{"compound": "La5SnGe2", "space_group": "No. 140", "method": "DFT-r2SCAN", "calculated band gap including spin-orbit coupling [eV]": 0.00}
{"compound": "Y6Ir2Te3Se", "space_group": "No. 12", "method": "DFT-HSE06", "calculated band gap including spin-orbit coupling [eV]": 0.00}
{"compound": "Y3CmV4O16", "space_group": "C222", "method": "DFT-HSE06", "calculated band gap including spin-orbit coupling [eV]": 3.48}
{"compound": "Fr4MnSb2Cl12", "space_group": "No. 166", "method": "DFT-HSE06", "calculated band gap including spin-orbit coupling [eV]": 3.30}
{"compound": "HfZrNiIr", "space_group": "F-43m", "method": "DFT-r2SCAN", "calculated band gap including spin-orbit coupling [eV]": 0.00}
{"compound": "ordered BaSb0.5As0.5", "space_group": "No. 63", "method": "DFT-HSE06", "calculated band gap including spin-orbit coupling [eV]": 0.00}
{"compound": "La5AgSn3", "space_group": "No. 193", "method": "DFT-r2SCAN", "calculated band gap including spin-orbit coupling [eV]": 0.00}
{"compound": "CrAmI6", "space_group": "C2/m", "method": "r2SCAN+U+rVV10", "calculated band gap including spin-orbit coupling [eV]": 0.00}
{"compound": "Pd5SnSi", "space_group": "No. 123", "method": "DFT-r2SCAN", "calculated band gap including spin-orbit coupling [eV]": 0.00}
{"compound": "Pd4GaBi", "space_group": "No. 53", "method": "DFT-HSE06", "calculated band gap including spin-orbit coupling [eV]": 0.00}
{"compound": "IrS4", "space_group": "No. 14", "method": "DFT-HSE06", "calculated band gap including spin-orbit coupling [eV]": 0.00}
{"compound": "NiPt2Zn", "space_group": "No. 139", "method": "DFT-r2SCAN", "calculated band gap including spin-orbit coupling [eV]": 0.00}
{"compound": "LaPtZn2Al", "space_group": "Imm2", "method": "DFT-r2SCAN", "calculated band gap including spin-orbit coupling [eV]": 0.00}
{"compound": "YPtZn2", "space_group": "Cmcm", "method": "DFT-r2SCAN", "calculated band gap including spin-orbit coupling [eV]": 0.00}
{"compound": "EuY2Te4", "space_group": "No. 10", "method": "r2SCAN+rVV10", "calculated band gap including spin-orbit coupling [eV]": 0.00}
{"compound": "ScAgSn", "space_group": "F-43m", "method": "DFT-HSE06", "calculated band gap including spin-orbit coupling [eV]": 0.00}
{"compound": "BiMo2S2", "space_group": "No. 11", "method": "DFT-HSE06", "calculated band gap including spin-orbit coupling [eV]": 0.00}
{"compound": "Ca6Pt3Ag", "space_group": "No. 11", "method": "DFT-r2SCAN", "calculated band gap including spin-orbit coupling [eV]": 0.00}
{"compound": "Y5Au2Sn", "space_group": "No. 140", "method": "DFT-r2SCAN", "calculated band gap including spin-orbit coupling [eV]": 0.00}
{"compound": "Pa3Pu2O9", "space_group": "I-4m2", "method": "DFT-r2SCAN", "calculated band gap including spin-orbit coupling [eV]": 0.00}
{"compound": "Ag6TaVSe8", "space_group": "No. 115", "method": "DFT-HSE06", "calculated band gap including spin-orbit coupling [eV]": 1.64}
{"compound": "V6WRu", "space_group": "No. 38", "method": "DFT-r2SCAN", "calculated band gap including spin-orbit coupling [eV]": 0.00}
{"compound": "Fe2WAl", "space_group": "No. 123", "method": "DFT-r2SCAN", "calculated band gap including spin-orbit coupling [eV]": 0.00}
{"compound": "La3Sb2S", "space_group": "No. 70", "method": "r2SCAN+rVV10", "calculated band gap including spin-orbit coupling [eV]": 0.00}